Simulation summary

compound; method; remark; result
isolated Fe adatom at a close-packed step edge of Pt(100); transition-state theory on RPBE with r²SCAN+rVV10's prefactor; the same calculation in r2SCAN+rVV10 missed its lab check on barriers; "per-path rate constant for interlayer hopping down the step at 25 °C 2.3e-06 s⁻¹; per-path rate constant for interlayer hopping down the step at 100 °C 0.011 s⁻¹; per-path rate constant for interlayer hopping down the step at 250 °C 170 s⁻¹; per-path rate constant for interlayer hopping down the step at 400 °C 35000 s⁻¹"
single indium adatom at the B-type step edge, with its triangular microfacet, on palladium (111); transition-state theory on RPBE with PBEsol's prefactor; "the same calculation in r2SCAN+rVV10 missed its lab check on barriers; the slab's magnetism may be an artefact"; "per-path rate constant for interlayer hopping down the step at 25 °C 9e+06 s⁻¹; per-path rate constant for interlayer hopping down the step at 100 °C 9.9e+07 s⁻¹; per-path rate constant for interlayer hopping down the step at 250 °C 1.5e+09 s⁻¹; per-path rate constant for interlayer hopping down the step at 400 °C 7e+09 s⁻¹"
a single Mg adatom at an A step (with a square microfacet) of Os(0001); transition-state theory on PBEsol with r²SCAN+rVV10's prefactor; "the same calculation in r2SCAN+rVV10 missed its lab check on barriers; only a scale, as the barrier is under 3 kT"; per-path rate constant for interlayer hopping down the step at 400 °C 2.1e+11 s⁻¹
isolated Zr adatom at a close-packed step edge of Ta(110); transition-state theory on RPBE with PBEsol's prefactor; the same calculation in r2SCAN+rVV10 missed its lab check on barriers; "per-path rate constant for interlayer hopping down the step at 25 °C 2e-13 s⁻¹; per-path rate constant for interlayer hopping down the step at 100 °C 2.1e-08 s⁻¹; per-path rate constant for interlayer hopping down the step at 250 °C 0.012 s⁻¹; per-path rate constant for interlayer hopping down the step at 400 °C 18 s⁻¹"
a single Ni adatom at a B step (with a triangular microfacet) of Ir(111); transition-state theory on r²SCAN+rVV10; "this method missed its lab check on barriers; the search for paths was incomplete; a saddle lies slightly off the traced path"; "per-path rate constant for interlayer hopping down the step at 25 °C 19000 s⁻¹; per-path rate constant for interlayer hopping down the step at 100 °C 840000 s⁻¹; per-path rate constant for interlayer hopping down the step at 250 °C 6.3e+07 s⁻¹; per-path rate constant for interlayer hopping down the step at 400 °C 6.9e+08 s⁻¹"
single Cr adatom at an A step (with a square microfacet) of Cu(111); transition-state theory on PBEsol with r²SCAN+rVV10's prefactor; the same calculation in r2SCAN+rVV10 missed its lab check on barriers; "per-path rate constant for interlayer hopping down the step at 25 °C 27 s⁻¹; per-path rate constant for interlayer hopping down the step at 100 °C 4100 s⁻¹; per-path rate constant for interlayer hopping down the step at 250 °C 1.2e+06 s⁻¹; per-path rate constant for interlayer hopping down the step at 400 °C 2.9e+07 s⁻¹"
single copper adatom at the B-type step edge, with its triangular microfacet, on magnesium (0001); transition-state theory on RPBE with r²SCAN+rVV10's prefactor; "the same calculation in r2SCAN+rVV10 missed its lab check on barriers; the adatom is metastable, as it's lower once it enters or rearranges the surface"; "per-path rate constant for interlayer hopping down the step at 25 °C 1.6e+08 s⁻¹; per-path rate constant for interlayer hopping down the step at 100 °C 1.1e+09 s⁻¹; per-path rate constant for interlayer hopping down the step at 250 °C 1e+10 s⁻¹; per-path rate constant for interlayer hopping down the step at 400 °C 3.5e+10 s⁻¹"
single Cr adatom at an A step (with a square microfacet) of Rh(111); transition-state theory on PBEsol; the same calculation in r2SCAN+rVV10 missed its lab check on barriers; "per-path rate constant for interlayer hopping down the step at 25 °C 1100 s⁻¹; per-path rate constant for interlayer hopping down the step at 100 °C 89000 s⁻¹; per-path rate constant for interlayer hopping down the step at 250 °C 1.3e+07 s⁻¹; per-path rate constant for interlayer hopping down the step at 400 °C 2.2e+08 s⁻¹"
a single Hf adatom at a close-packed step of Nb(110); transition-state theory on PBEsol; the same calculation in r2SCAN+rVV10 missed its lab check on barriers; "per-path rate constant for interlayer hopping down the step at 25 °C 9.8e-13 s⁻¹; per-path rate constant for interlayer hopping down the step at 100 °C 7e-08 s⁻¹; per-path rate constant for interlayer hopping down the step at 250 °C 0.024 s⁻¹; per-path rate constant for interlayer hopping down the step at 400 °C 28 s⁻¹"
single Co adatom at an A step (with a square microfacet) of Ru(0001); transition-state theory on r²SCAN+rVV10 with PBEsol's prefactor; "this method missed its lab check on barriers; the slab's magnetism may be an artefact"; "per-path rate constant for interlayer hopping down the step at 25 °C 40000 s⁻¹; per-path rate constant for interlayer hopping down the step at 100 °C 1.6e+06 s⁻¹; per-path rate constant for interlayer hopping down the step at 250 °C 1.1e+08 s⁻¹; per-path rate constant for interlayer hopping down the step at 400 °C 1.1e+09 s⁻¹"
single In adatom at a close-packed step of fcc Co(100); transition-state theory on r²SCAN+rVV10 with RPBE's prefactor; "this method missed its lab check on barriers; the program warned about an electronic state"; "per-path rate constant for interlayer hopping down the step at 25 °C 1.6e+06 s⁻¹; per-path rate constant for interlayer hopping down the step at 100 °C 2.7e+07 s⁻¹; per-path rate constant for interlayer hopping down the step at 250 °C 6.8e+08 s⁻¹; per-path rate constant for interlayer hopping down the step at 400 °C 4.1e+09 s⁻¹"
isolated Bi adatom at a close-packed step edge of Al(100); transition-state theory on PBEsol with r²SCAN+rVV10's prefactor; the same calculation in r2SCAN+rVV10 missed its lab check on barriers; "per-path rate constant for interlayer hopping down the step at 25 °C 0.0028 s⁻¹; per-path rate constant for interlayer hopping down the step at 100 °C 2.5 s⁻¹; per-path rate constant for interlayer hopping down the step at 250 °C 5700 s⁻¹; per-path rate constant for interlayer hopping down the step at 400 °C 420000 s⁻¹"
single Cr adatom at an A step (with a square microfacet) of Ni(111); transition-state theory on r²SCAN+rVV10 with RPBE's prefactor; this method missed its lab check on barriers; "per-path rate constant for interlayer hopping down the step at 25 °C 1300 s⁻¹; per-path rate constant for interlayer hopping down the step at 100 °C 86000 s⁻¹; per-path rate constant for interlayer hopping down the step at 250 °C 1.1e+07 s⁻¹; per-path rate constant for interlayer hopping down the step at 400 °C 1.5e+08 s⁻¹"